Calculated properties

CaCu2Ag2 [I4/mmm]
functional: DFT-PBEsol
remark: without LO-TO splitting
highest optical phonon frequency at Γ: 255 cm-1

SrMgAg2In2 [P-3m1], +4.5% shear strain between [1-100] and [0001]
functional: DFT-r2SCAN
remark: without LO-TO splitting
highest optical phonon frequency at Γ: 195 cm-1

tetragonal LaRuSi3 [I4mm, no. 107]
functional: DFT-PBEsol
remark: without LO-TO splitting
highest optical phonon frequency at Γ: 392 cm-1

orthorhombic RuSi [Immm, no. 71]
functional: HISS
remark: without LO-TO splitting
highest optical phonon frequency at Γ: 520 cm-1

Ge2Sb2S2Te3 [R3m]
functional: rev-vdW-DF2
remark: without LO-TO splitting
highest optical phonon frequency at Γ: 229 cm-1

HfCoGe2 [P4/nmm], +4.5% biaxial strain in the (110) plane, other dimensions held
functional: DFT-HSE06
remark: without LO-TO splitting
highest optical phonon frequency at Γ: 301 cm-1

L10 VPt, uniaxially strained by +1% along [001]
functional: PBEsol+D3(BJ)-ATM
remark: without LO-TO splitting
highest optical phonon frequency at Γ: 238 cm-1

Hf2GeS4Se2 [Cm], -0.5% uniaxial strain along [010]
functional: SevenNet-0+D3(BJ) (machine-learned potential)
remark: without LO-TO splitting
highest optical phonon frequency at Γ: 312 cm-1

tetragonal ordered AlP0.75As0.25 [P-4m2, no. 115], (001) plane strained biaxially by +1%
functional: MACE-MPA-0 (machine-learned potential)
remark: without LO-TO splitting
highest optical phonon frequency at Γ: 442 cm-1

rhombohedral NaLuS2 [R-3m, no. 166], ε_biax = +3% in the (0001) plane, all other strains zero
functional: DFT-r2SCAN
remark: without LO-TO splitting
highest optical phonon frequency at Γ: 272 cm-1

NiPtF6 [R-3], -0.75% biaxial strain in the (10-10) plane
functional: DFT-PBEsol
remark: without LO-TO splitting
highest optical phonon frequency at Γ: 560 cm-1

half-Heusler ZrPdSn
functional: PET-OMAD-S (machine-learned potential)
remark: without LO-TO splitting
highest optical phonon frequency at Γ: 193 cm-1

rhombohedral Y2SiSe [R-3m, no. 166]
functional: PET-OMAD-S (machine-learned potential)
remark: without LO-TO splitting
highest optical phonon frequency at Γ: 312 cm-1

Ti2PtAl3 [P3m1]
functional: EAM (force field)
remark: doubtful: it relaxed to a cell whose proportions differ from the given one's by over 8%; without LO-TO splitting
highest optical phonon frequency at Γ: 293 cm-1

tetragonal K4OBrI [I4mm, no. 107]
functional: DFT-PBEsol
remark: without LO-TO splitting
highest optical phonon frequency at Γ: 282 cm-1

hexagonal HfZrCGe [P-6m2, no. 187]
functional: DFT-PBEsol
remark: without LO-TO splitting
highest optical phonon frequency at Γ: 587 cm-1

monoclinic HfPtSn2S8 [C2/m, no. 12]
functional: DFT-PBEsol
remark: without LO-TO splitting
highest optical phonon frequency at Γ: 331 cm-1

tetragonal ordered Cd0.4Zn0.6S0.8Se0.2 [I-4m2, no. 119]
functional: r2SCAN+D4
remark: without LO-TO splitting
highest optical phonon frequency at Γ: 320 cm-1

LaZn3In [I4mm]
functional: SevenNet-l3i5 (machine-learned potential)
remark: without LO-TO splitting
highest optical phonon frequency at Γ: 177 cm-1

tetragonal NbF4 [I4/mmm, no. 139], uniaxially strained by +1% along [100]
functional: rVV10
remark: without LO-TO splitting
highest optical phonon frequency at Γ: 595 cm-1

triclinic ordered YAl0.5In0.5I4 [P-1, no. 2]
functional: r2SCAN+rVV10
remark: without LO-TO splitting
highest optical phonon frequency at Γ: 183 cm-1

tetragonal NbW2Au3 [P4/mmm, no. 123]
functional: DFT-PBEsol
remark: without LO-TO splitting
highest optical phonon frequency at Γ: 198 cm-1

rhombohedral Au3AgZn4 [R-3m, no. 166], at p = 20 GPa
functional: DFT-HSE06
remark: without LO-TO splitting
highest optical phonon frequency at Γ: 204 cm-1

KNaS [P63/mmc]
functional: MACE-MPA-0 (machine-learned potential)
remark: without LO-TO splitting
highest optical phonon frequency at Γ: 251 cm-1

tetragonal Mn2CoZn [P4mm, no. 99], at p = 10 GPa
functional: PET-OMat-S (machine-learned potential)
remark: without LO-TO splitting
highest optical phonon frequency at Γ: 277 cm-1

Zr2Ta2CN [P2/m]
functional: DFT-PBEsol
remark: without LO-TO splitting
highest optical phonon frequency at Γ: 647 cm-1

La3GaO [Pm-3m]
functional: DFT-PBEsol
remark: without LO-TO splitting
highest optical phonon frequency at Γ: 384 cm-1

Cu2ZrP2 [P-3m1]
functional: DFT-r2SCAN
remark: without LO-TO splitting
highest optical phonon frequency at Γ: 350 cm-1

NiGaAs [F-43m]
functional: DFT-PBEsol
remark: without LO-TO splitting
highest optical phonon frequency at Γ: 200 cm-1

Ba2ZrSnO6 [Fm-3m]
functional: DFT-r2SCAN
remark: without LO-TO splitting
highest optical phonon frequency at Γ: 776 cm-1

cubic RhAsSe [P2_13, no. 198]
functional: r2SCAN+D3(BJ)-ATM
remark: without LO-TO splitting
highest optical phonon frequency at Γ: 279 cm-1

NbPtGa [F-43m]
functional: PET-OMAD-S (machine-learned potential)
remark: without LO-TO splitting
highest optical phonon frequency at Γ: 212 cm-1